With r2SCAN+rVV10, we obtain for a (111) slab of Ag2ZnSnTe2S2 (#42) a specific surface energy of 0.45 J/m². Calculations on the (121) surface of Nb2FeNiSi2 (Pmc21) with r2SCAN yield a specific surface energy of 2.41 J/m². With r2SCAN, we obtain for a (101) slab of Ba2WO5 (#62) a specific surface energy of 0.51 J/m². With r2SCAN, we obtain for a (001) slab of RhAs2 (#14) a specific surface energy of 1.13 J/m². Calculations on a (001) slab of TaNbSn (#129) with r2SCAN yield a specific surface energy of 0.79 J/m². With r2SCAN, we obtain for a (110) slab of Al5O3N3 (#25) a specific surface energy of 2.43 J/m². With r2SCAN+rVV10, we obtain for a (10-10) slab of Ni8In4TaTe8 (#194) (no spin) a specific surface energy of 0.82 J/m². Calculations on a (11-21) slab of ErMgPd (#189) with r2SCAN yield a specific surface energy of 1.10 J/m². With r2SCAN, we obtain for the (110) surface of Ti2GaGe3 (Pmma) a specific surface energy of 1.36 J/m². Calculations on a (11-21) slab of LaCo3Pt2 (#191) with r2SCAN yield a specific surface energy of 1.47 J/m². With r2SCAN, we obtain for a (112) slab of Ir5Sn7 (#107) a specific surface energy of 1.23 J/m². Calculations on a (100) slab of Mo4CrGe3 (#140) with r2SCAN yield a specific surface energy of 1.89 J/m². Calculations on a (111) slab of Ag2CdGeTeSe3 (#8) with r2SCAN+rVV10 yield a specific surface energy of 0.42 J/m². With PBEsol, we obtain for the (10-10) surface of Sc2AlC (P63/mmc) a specific surface energy of 1.12 J/m². With r2SCAN+rVV10, we obtain for the (103) surface of Au2InAlS4 (I-42m) (remark: perhaps lowered by a distortion) a specific surface energy of 0.28 J/m². Calculations on a (331) slab of PtCuAu6 (#225) with r2SCAN yield a specific surface energy of 1.16 J/m². With PBEsol, we obtain for a (01-15) slab of Zr4W3Re5 (#166) a specific surface energy of 3.15 J/m². Calculations on the (101) surface of Zr5CN4 (C2/m) with r2SCAN yield a specific surface energy of 1.65 J/m². With r2SCAN, we obtain for the (100) surface of GeTa2O6 (Cc) (remark: may be polar) a specific surface energy of 1.18 J/m². With r2SCAN, we obtain for the (021) surface of Hf3TiO6 (Cmm2) a specific surface energy of 1.43 J/m². Calculations on a (211) slab of Sc2AgGa (#225) with r2SCAN yield a specific surface energy of 1.43 J/m². With r2SCAN+rVV10, we obtain for the (010) surface of K3BiO (Cm) a specific surface energy of 0.37 J/m². With r2SCAN+rVV10, we obtain for a (110) slab of ordered Ga0.25Al0.75N (#31) a specific surface energy of 2.56 J/m². Calculations on a (113) slab of ZrGeSi (#43) with r2SCAN yield a specific surface energy of 1.50 J/m². With r2SCAN, we obtain for a (100) slab of NaTi4S8 (#216) a specific surface energy of 0.25 J/m². Calculations on a (11-1) slab of Mg8Cd16Zn7PdO32 (#12) with r2SCAN yield a specific surface energy of 1.09 J/m². With r2SCAN, we obtain for a (211) slab of Ta3Re3N (#227) a specific surface energy of 2.82 J/m². Calculations on the (11-1) surface of Cs24Sn7Sb2Te23 (P1) with r2SCAN yield a specific surface energy of 0.18 J/m². Calculations on a (100) slab of KBa2VO5 (#140) with r2SCAN yield a specific surface energy of 0.55 J/m². Calculations on a (10-11) slab of Hf3Nb2Si3 (#193) with r2SCAN yield a specific surface energy of 2.37 J/m². Calculations on a (110) slab of Ge23RuN32 (#215) with r2SCAN (remark: may be polar) yield a specific surface energy of 2.35 J/m². Calculations on a (010) slab of Rb4AsCl3 (#4) with r2SCAN+rVV10 (remark: may be polar) yield a specific surface energy of 0.23 J/m².